compound; space group; case; experimental value; functional; remark; result
TiNb2; I4/mmm; (100) surface, 11.4 Å film; -; r2SCAN+SOC; -; surface energy 2.1 J/m2
BaCu₂AgIn; I4mm, #107; -; -; r²SCAN; -; volume per atom 23 Å³ per atom
ordered Hf₀.₈Ti₀.₂Zn; P4/mmm, #123; (101)-oriented surface, t_film = 6.3 Å; -; r²SCAN; -; "average nearest-neighbor distance 2.767 Å; separation of the film's two opposite outermost atomic planes 6.563 Å; minimum nearest-neighbour distance 2.684 Å"
Tl₃AsSe₃; R3m, #160; neutral Se_As, supercell size: 28 atoms; undoped Tl3AsSe3 (R3m): band gap 1.3 eV; rev-vdW-DF2; -; "computed largest Eg near the Fermi energy 0.322 eV; computed gap between the highest occupied and lowest unoccupied levels 0.000 eV"
Cu₃Nb₂O₈; P-1, #2; (010)-oriented surface, t_film = 14.4 Å; -; GGA-PBEsol; not the ground state; total magnetic moment per atom 0.1 Bohr magnetons per atom
Mg₅VRh₆; Cmmm, #65; (010)-oriented surface, t_film = 12.9 Å; -; rev-vdW-DF2; doubtful: it includes the strain energy of another functional's geometry; surface energy 1.6 J/m2
naquite (FeSi); -; (001)-oriented surface, t_film = 8.8 Å; -; r²SCAN; -; total magnetic moment per atom 0.8 Bohr magnetons per atom
CsClF₆; R-3, #148; (11-20)-oriented surface, t_film = 3.9 Å; -; HSE; -; IP 8.3 eV
IrIn₂; Fm-3m, #225; -; -; r²SCAN; -; formation energy from the elements -0.3 eV/atom
Tl2SnTe5; Fmmm; Sb substituting for Te (4-fold site), 1 in 20; -; GGA-PBEsol; -; computed gap between the highest occupied and lowest unoccupied levels 0.000 eV
MoSi2-type Au₂Al; I4/mmm, #139; (100)-oriented surface, t_film = 6.7 Å; -; MACE-MPA-0 (machine-learned potential); -; surface energy 1.1 J/m2
Mg2AlGa3S4Se4; P1; -; -; GGA-PBEsol; -; "Voigt–Reuss–Hill shear modulus 20.11 GPa; E_Hill 51.26 GPa; ω_max(Γ) of the simulation cell 431.3 1/cm; MgGa₂S₂Se₂–MgAl₂S₂Se₂ mixing energy (P1 endmembers as reference) 0.362 meV/atom; ν_VRH 0.275; polycrystalline longitudinal sound velocity 4.182 km/s"